Calculated properties

In2SSeTe (P21/m)
functional: r²SCAN+D3(BJ)
calculated band gap: 0.25 eV

monoclinic SnCdAg2STe3 (Cm), [010] axis strained uniaxially by -3%
functional: HSE06
calculated band gap: 0.41 eV

monoclinic CdK2Br2Cl2 (C2/m), biaxially strained by -0.75% in the (001) plane
functional: DD-r²SCANH
calculated band gap: 6.40 eV

rhombohedral ReCaF6 (R-3), biaxially strained by +1% in the (11-20) plane
functional: PBEsol
calculated band gap: 1.51 eV

Rh4Pt (I4/m)
functional: PBEsol+DMFT
calculated band gap: 0.00 eV

trigonal PbZr2Ba3O9 (P-3m1), (0001) in-plane biaxial strain of -2.25%, no out-of-plane cell relaxation
functional: LAK
calculated band gap: 3.91 eV

Cs2MgH4 (I4/mmm)
functional: GW (G₀W₀@r²SCAN)
calculated band gap: 5.22 eV

tetragonal AlCu2AgS4 (I-42m)
functional: PBEsol+D3(BJ)
calculated band gap: 0.00 eV

rhombohedral barium digermanide (BaGe2) (R-3m)
functional: HSE06
calculated band gap: 0.00 eV
lab value: BaGe2 (orthorhombic, Pnma): band gap = 1.0 eV

Hf2ZrS6 (Cm), -1% uniaxial strain along [100]
functional: r²SCAN0
calculated band gap: 2.75 eV

tetragonal CuNiRu (P4mm), lattice parameters set to CoNiCu values
functional: AM05
calculated band gap: 0.00 eV

VS2 (R3m)
functional: PBEsol+DMFT
calculated band gap: 0.00 eV